We ran SevenNet-0 (machine-learned potential) on Ag2 B1 Ga1 Se4 (#39) and found that its isotropic shear modulus μ (Hill approximation) is 12.26 GPa, its VRH Young's modulus is 34.18 GPa, its highest zone-center phonon frequency of the computed cell is 558.6 cm^-1, its total energy with respect to the I-4-ordered phase is 18.41 meV atom⁻¹, its Hill-averaged Poisson ratio is 0.394 and its polycrystalline P-wave velocity is 3.544 km s⁻¹.

We ran HSE06 on tungsten (#223) (remark: doubtful) and found that its density of electronic states g(E) within roughly 0.2 eV on either side of the Fermi level is 0.160 states/eV per atom.